Simulation summary

| crystal | space group | case | method | result |
|---|---|---|---|---|
| HfCoGe | P4/nmm | neutral Ge vacancy, 24-atom cell | LDA | density of states within about 0.4 eV of the Fermi level 0.750 states/eV per atom |
| RuIr$_6$Ga | P4/mmm | - | r²SCAN | density of states within about 0.4 eV of the Fermi level 0.636 states/eV per atom |
| Mg$_2$AgGeTe$_4$ | I$\bar{4}$2m | neutral V$_{\mathrm{Ag}}$ defect, supercell size: 32 atoms | OFR2 | density of states within about 0.4 eV of the Fermi level 0.269 states/eV per atom |
| In$_5$Te$_6$ | C2/m | neutral C$_{\mathrm{i}}$ defect, supercell size: 33 atoms | r2SCAN+SOC | density of states within about 0.4 eV of the Fermi level 0.259 states/eV per atom |
| Ta$_3$Bi$_2$S$_6$ | P6$_3$/mcm | - | TM | density of states within about 0.4 eV of the Fermi level 0.378 states/eV per atom |
| B2 LaTl | - | neutral V$_{\mathrm{La}}$ defect, supercell size: 32 atoms | HSE | density of states within about 0.4 eV of the Fermi level 0.590 states/eV per atom |
| CaTi$_2$O$_4$ | Cmcm | Zr$_{\mathrm{Ti}}$ defect, 1/12 substitution | GGA-PBEsol | density of states within about 0.4 eV of the Fermi level 0.415 states/eV per atom |
| Fe3Ir | P4/mmm | - | MVS | density of states within about 0.4 eV of the Fermi level 0.416 states/eV per atom; spin polarisation near the Fermi level -41.07 %; largest spin moment on one atom 3.041 μB |